Computed values

Formula	Space group	System	Method	Result
Ni2Ge3O8	C2/m, no. 12	-	r2SCAN+U	density 5.79 g cm⁻³; decomposition energy (negative if stable) 78 meV atom⁻¹
ZrGeO3	R-3, no. 148	-	Boltzmann equation in r2SCAN+rVV10	fraction of the phonon thermal conductivity carried by interband tunneling at 300 K (r2SCAN BTE) 4.84 %; max/min LTC anisotropy at 300 K (DFT-r2SCAN + BTE) 3.88; lattice thermal conductivity along the least conductive direction at 300 K (BTE, r2SCAN) 2.19 W m⁻¹ K⁻¹; mean relative phonon linewidth at 300 K (BTE, r2SCAN) 3.58 %; κl,avg (300 K, phonon BTE, r2SCAN) 6.38 W m⁻¹ K⁻¹
ordered Mg0.4Hg0.2Zn0.4Se	I-4m2, no. 119	-	r2SCAN+rVV10	max. AOFM for longitudinal acoustic waves 8.58 10⁻¹⁵ s³/kg; max. Brillouin FOM (n⁷p²/ρv) 34.4 10⁻⁹ m² s/kg; pressure coefficient of the mean refractive index -4.72 10⁻³ per GPa; maximum stress-optic coefficient 22.12 per TPa
In4CdI6	P4/mnc, no. 128	-	r2SCAN	K0 13 GPa
Tc8Co	I4/mmm	-	r2SCAN	total magnetic moment per atom 0.2 μ_B/atom
ZrGeO4	I41/a	-	r2SCAN, quasi-harmonic to first order	axial thermal expansivity (1/c)(dc/dT) at 300 K from the r2SCAN meta-GGA 7.4 ppm/K
Al5Sb3Te3	Cm	temperature: 300	r2SCAN	r2SCAN BTE lattice thermal conductivity along c at 300 K 6.73 W m⁻¹ K⁻¹
GaCa2Si3	Imm2, no. 44	-	phonons alone in r2SCAN, at 300 K	electron λ_mfp (300 K, r2SCAN) 6.3 nm
Ti2MgO5	C2/c, no. 15	-	r2SCAN+U	Γ_4ph/Γ_total of heat-carrying phonons at 600 K (r2SCAN+U, BTE) 10.9 %
Ni3LiO4	C2/m, no. 12	-	Boltzmann equation in r2SCAN+U	mean relative phonon linewidth at 300 K (r2SCAN+U) 2.0 %
ordered Mg0.75Cd0.25Se	Pmn2_1, no. 31	carriers: holes, per-atom: 0.1	r2SCAN	r2SCAN Tc for p-type doping of 0.1 holes per atom 0.7 K; r2SCAN superconducting transition temperature from anisotropic theory with 0.1 holes per atom 0.7 K; r2SCAN λep at a hole doping of 0.1 h⁺/atom 0.55; logarithmic average phonon frequency ω_log at 0.1 holes per atom in r2SCAN 4.7 meV
wurtzite GaP	P6_3mc, no. 186	-	Meep, on r2SCAN+rVV10 with the gap of HSE06	efficiency of one zone of a flat lens at a wavelength of 365 nm 38 %
beta-NaFeO2-type GaLiSe2	-	-	r2SCAN	ΔEf -1.1 eV per atom
MgP2	Pna2_1, no. 33	-	r2SCAN+rVV10	r2SCAN Boltzmann-transport lattice thermal conductivity κl along the best-conducting direction at 300 K 13.48 W m⁻¹ K⁻¹
VTi2O5	C2/c, no. 15	gap: HSE06, wavelength: 589, thickness: 30	r2SCAN+U with independent particles and HSE06's gap	spread of the absorption onset energy E_onset between polarisations 0.13 eV; linear absorption coefficient at a wavelength of 589 nm 29.21 per μm; theoretical maximum solar cell efficiency for a film 30 nm thick 19.72 %; IPA optical dielectric constant 8.29
Ti2ReHg	P4/mmm	-	r2SCAN+rVV10	atomic volume 17 Å³/atom
MoLuO4	P-1, no. 2	-	r2SCAN	density 7.37 g cm⁻³; decomposition energy (negative if stable) 70 meV atom⁻¹; cohesive energy Ec 6.35 eV per atom
LaB2C2	P4/mbm, no. 127	(001) surface plane	PBEsol	E_vac − EF 2.3 eV
MnSrCl4	I4_1/a, no. 88	-	r2SCAN+U+rVV10	maximum atomic magnetic moment μ_max 4.38 μB; magnetization 0.00 T; energy of the lowest non-ferromagnetic order relative to the ferromagnetic state -2 meV per magnetic atom
Ga2SiS	I-42d, no. 122	(110) surface plane	r2SCAN	E_vac − E_VBM 5.3 eV
Pt5Nb	Cmmm, no. 65	-	r2SCAN	K0 262 GPa
TaCuK2Se4	Fddd, no. 70	-	strained cells' levels (r2SCAN, without spin-orbit coupling)	electron deformation potential 0.6 eV
CaSbS2F	P4/nmm, no. 129	-	optB86b-vdW	ΔEf -1.8 eV per atom
Sc2AlN	C2/c	-	r2SCAN	κ-weighted median phonon MFP (r2SCAN, BTE, 300 K) 36.7 nm; four-phonon contribution to the total scattering rate of heat-carrying phonons at 300 K (BTE, r2SCAN) 8.0 %
CoMnB3	Cmcm, no. 63	(111) surface plane	r2SCAN	surface energy 2.0 J m-2
BeZnTe2	P-4m2, no. 115	-	r2SCAN	calculated Kane energy parameter of the lowest vertical band-to-band transition 0.09 eV
ZnRu5V4	P4/mmm, no. 123	-	r2SCAN	density 9.61 g cm⁻³; decomposition energy (negative if stable) 19 meV atom⁻¹; cohesive energy Ec 5.51 eV per atom; D(EF) 0.73 per eV per atom
Ir3RuO8	Immm, no. 71	-	r2SCAN	ΔEf -1.0 eV per atom
Ti3C2	P-3m1, no. 164	-	r2SCAN	K0 165 GPa
Cu3Au-type Ni3Mn	-	-	r2SCAN	density 8.59 g cm⁻³; decomposition energy (negative if stable) -33 meV atom⁻¹; cohesive energy Ec 4.48 eV per atom; D(EF) 0.44 per eV per atom
Y4PdCd	F-43m	(111) surface	r2SCAN	surface energy 1.1 J m-2
AlZnSbTe	Pmn2_1, no. 31	temperature: 600, bands: hse06, carriers: holes, doping: 19	r2SCAN's bands fitted to HSE06's (with spin-orbit coupling)	bandgap of the input band structure (HSE06 with SOC) 1.98 eV